First-principles data

DFT (r2SCAN) run on monoclinic Cr2ZrS4 in C2/m, at a temperature of 600 K finished: phonon frequency below which 50% of the heat is carried for a grain size of 100 nm = 74 cm^-1, phonon frequency below which 90% of the heat is carried for a grain size of 100 nm = 161 cm^-1
DFT (r2SCAN) run on rhombohedral Y3O3Se in R-3, at a temperature of 300 K finished: phonon frequency below which 50% of the heat is carried for a grain size of 100 nm = 84 cm^-1, phonon frequency below which 90% of the heat is carried for a grain size of 100 nm = 161 cm^-1
DFT (r2SCAN) run on orthorhombic CuMnSbS4 in Imma, at a temperature of 600 K finished: phonon frequency below which 50% of the heat is carried for a grain size of 100 nm = 49 cm^-1, phonon frequency below which 90% of the heat is carried for a grain size of 100 nm = 121 cm^-1
DFT (r2SCAN) run on orthorhombic InS in Pnnm, at a temperature of 300 K finished: phonon frequency below which 50% of the heat is carried for a grain size of 100 nm = 47 cm^-1, phonon frequency below which 90% of the heat is carried for a grain size of 100 nm = 101 cm^-1
r2SCAN+rVV10 run on Sr4BiAsO in I4mm, at 600 K finished: phonon frequency below which 50% of the heat is carried for a grain size of 100 nm = 48 cm^-1, phonon frequency below which 90% of the heat is carried for a grain size of 100 nm = 326 cm^-1
r2SCAN+rVV10 run on orthorhombic HoSI in Pmmn, at a temperature of 300 K finished: phonon frequency below which 50% of the heat is carried for a grain size of 100 nm = 62 cm^-1, phonon frequency below which 90% of the heat is carried for a grain size of 100 nm = 237 cm^-1
DFT (r2SCAN) run on trigonal Cr2Se3 in P-31c, at a temperature of 300 K finished: phonon frequency below which 50% of the heat is carried for a grain size of 100 nm = 65 cm^-1, phonon frequency below which 90% of the heat is carried for a grain size of 100 nm = 126 cm^-1
r2SCAN+rVV10 run on CuMg2InSe4 in Cm, at 300 K finished: phonon frequency below which 50% of the heat is carried for a grain size of 100 nm = 48 cm^-1, phonon frequency below which 90% of the heat is carried for a grain size of 100 nm = 95 cm^-1
r2SCAN+U run on trigonal MnAlIrO6 in P-31c, at a temperature of 600 K finished: phonon frequency below which 50% of the heat is carried for a grain size of 100 nm = 101 cm^-1, phonon frequency below which 90% of the heat is carried for a grain size of 100 nm = 321 cm^-1
r2SCAN+rVV10 run on trigonal Cs4Au6S5 in P31m, at a temperature of 300 K finished: phonon frequency below which 50% of the heat is carried for a grain size of 100 nm = 20 cm^-1, phonon frequency below which 90% of the heat is carried for a grain size of 100 nm = 46 cm^-1
DFT (r2SCAN) run on monoclinic Na2Cr2TiS6 in C2/m, at a temperature of 300 K finished: phonon frequency below which 50% of the heat is carried for a grain size of 100 nm = 80 cm^-1, phonon frequency below which 90% of the heat is carried for a grain size of 100 nm = 202 cm^-1
DFT (r2SCAN) run on verneite (Na2Ca3Al2F14), at a temperature of 300 K finished: phonon frequency below which 50% of the heat is carried for a grain size of 100 nm = 52 cm^-1, phonon frequency below which 90% of the heat is carried for a grain size of 100 nm = 298 cm^-1